Computed values

1. gaseous GaCl2(NMe3), name: dichloro(trimethylamine)gallium: G0W0@ωB97X-D3(BJ)//ωB97X-D3(BJ) (remark: not checked against measurements) negative of the energy of occupied level 1 relative to vacuum, counted from the highest, degenerate levels grouped 7.7 eV, negative of the energy of occupied level 2 relative to vacuum, counted from the highest, degenerate levels grouped 10.7 eV, negative of the energy of occupied level 3 relative to vacuum, counted from the highest, degenerate levels grouped 10.9 eV, negative of the energy of occupied level 4 relative to vacuum, counted from the highest, degenerate levels grouped 10.9 eV, negative of the energy of occupied level 5 relative to vacuum, counted from the highest, degenerate levels grouped 11.2 eV, negative of the energy of occupied level 6 relative to vacuum, counted from the highest, degenerate levels grouped 11.4 eV